{"compound": "non-polar orthorhombic (Pbcn) HfO2 with La on 12.5% of the cation sites and compensating vacancies on 3.12% of the O sites, with the dopants clustered on neighbouring sites", "system": "stress-free, Hf28La4O62 cell", "method": "r²SCAN+rVV10", "mean Bader charge of La [e]": 2.12, "mean Bader charge of Hf [e]": 2.73, "mean Bader charge of O [e]": -1.37}
{"compound": "nonpolar orthorhombic Pbcn polymorph of Hf0.5Zr0.5O2 in which La occupies 3.12% of the metal positions and H occupies 1.56% of the anion positions", "system": "0 GPa, Zr16Hf15LaO63H quasirandom supercell, single configuration", "method": "r²SCAN+rVV10", "mean Bader charge of La [e]": 2.15, "mean Bader charge of Hf [e]": 2.73, "mean Bader charge of Zr [e]": 2.70, "mean Bader charge of O [e]": -1.36, "mean Bader charge of H [e]": -0.63}